With GGA-PBEsol, we obtain for NiCoS2 (R-3m) a volume of 14.6 Å³/atom.